I replacing Se (I_Se) (next to 2 As and 4 Sb) in AsSbSeTe₂ (C2) (1 in 6) was studied in DFT (PBE), where its energy of substitution equals 0.1 eV.

Within BLYP+D3(BJ), B replacing C (B_C) in SnSi₂CGe₂ (P3m1) (1 in 4) (remark: doubtful: it includes the strain energy of another functional's geometry) is found to have an energy of substitution of -0.7 eV.

Au replacing Pd (Au_Pd) in MnP-type palladium monosilicide (1 in 16) was studied in rev-vdW-DF2 (remark: doubtful: it includes the strain energy of another functional's geometry), where its energy of substitution equals 1.3 eV.

Ge replacing Si (Ge_Si) in LaPt₃Si (Pmm2) (1 in 6) was studied in PET-MAD-S 1.6 (machine-learned potential), where its energy of substitution equals 0.8 eV.

Sn replacing Al (Sn_Al) (site 3 of 3) in ZrAl₃ (zirconium trialuminide) (C2/m) (1 in 24) was studied in MACE-MPA-0 (machine-learned potential), where its energy of substitution equals 0.9 eV.

P substituting for Ge (site 1 of 5) in Ge5Si9 (R3m) (1 in 15) was studied in DFT (r2SCAN) (remark: doubtful: it includes the strain energy of another functional's geometry), where its energy of substitution equals 0.5 eV.

P substituting for S in 2H-MoS2 (P63/mmc) (under +1% of biaxial strain in the (0001) plane, 1 in 16) was studied in PBE+D3(BJ), where its energy of substitution equals 1.7 eV.

Within DFT (PBEsol), vanadium replacing Sn in SnSi₂Ge₃ (P3m1) (1 in 4) (remark: doubtful: it includes the strain energy of another functional's geometry) is found to have an energy of substitution of 1.6 eV.

Within DFT (PBEsol), Sn replacing Ga (Sn_Ga) in Ga₂S₂Te (I4₁md) (1 in 12) is found to have an energy of substitution of 1.5 eV.

Within DFT (r2SCAN), In replacing Mg (In_Mg) (site 2 of 2) in Mg₂Cd₃Te₅ (Cm) (1 in 6) is found to have an energy of substitution of 2.1 eV.

Within DFT (PBEsol), N replacing C (N_C) in Ga₂CO (P3m1) (1 in 9) is found to have an energy of substitution of -2.3 eV.

Pb replacing Tl (Pb_Tl) in NaTlIn₂C₂ (P6̄m2) (1 in 4) was studied in DFT (r2SCAN), where its energy of substitution equals 0.4 eV.